Computed values

WMoS3Se (space group P3m1), -1.2% biaxial strain in the (0001) plane
functional: DFT-LDA
hole effective mass (harmonic mean over directions): 0.794 m0

rhombohedral HgOSiSn (space group R3m)
functional: SevenNet-l3i5 (machine-learned potential)
formation energy: -0.12 eV/atom

trigonal Hg2S3SeZn2 (space group P3m1), -1.2% (11-20) biaxial strain
functional: DFT (PBE)
atomic volume: 24.0 Å^3/atom

hexagonal magnesium gallium phosphide (MgGa2P2) (space group P6_3/mmc)
functional: PET-OMAD-S (machine-learned potential)
formation energy: -0.39 eV/atom